With dielectric-dependent PBE0, we obtain for a-Ba0.5Nb0.5O1.27N0.32 in contact with 4H-SiC (remark: a learned potential made the glass) a computed insulator gap of 5.01 eV.
With dielectric-dependent PBE0, we obtain for amorphous Al0.9Nb0.1O1.6 on 4H-SiC (remark: a learned potential made the glass) a computed insulator gap of 6.92 eV.
With dielectric-dependent PBE0, we obtain for a-Y0.6P0.4O1.9 in contact with 4H-SiC (remark: a learned potential made the glass) a computed insulator gap of 7.46 eV.
With dielectric-dependent PBE0, we obtain for a-Hf2La2O7 in contact with 4H-SiC (remark: a learned potential made the glass) a computed insulator gap of 5.76 eV.
With dielectric-dependent PBE0, we obtain for a-TaYO4 in contact with gallium nitride (remark: a learned potential made the glass) a computed insulator gap of 5.93 eV.
Calculations on a-Ti0.8Hf0.2O2 in contact with 4H-SiC with dielectric-dependent PBE0 (remark: a learned potential made the glass) yield a computed insulator gap of 4.81 eV.
With dielectric-dependent PBE0, we obtain for amorphous Sc0.8Sn0.2O1.6 on 4H-SiC (remark: a learned potential made the glass) a computed insulator gap of 5.12 eV.
Calculations on a-Sr0.7Si0.3O1.3 in contact with gallium nitride with dielectric-dependent PBE0 (remark: a learned potential made the glass) yield a computed insulator gap of 5.76 eV.
Calculations on a-ErYO3 in contact with gallium nitride with dielectric-dependent PBE0 (remark: a learned potential made the glass; 4f levels left out) yield a computed insulator gap of 5.42 eV.
With dielectric-dependent PBE0, we obtain for amorphous La2Sr2O5 on 4H-SiC (remark: a learned potential made the glass) a computed insulator gap of 4.54 eV.
Calculations on amorphous Si2Ta2O9 on 4H-SiC with dielectric-dependent PBE0 (remark: a learned potential made the glass) yield a computed insulator gap of 6.76 eV.
Calculations on a-La2Si2O7 in contact with 4H-SiC with dielectric-dependent PBE0 (remark: a learned potential made the glass) yield a computed insulator gap of 6.75 eV.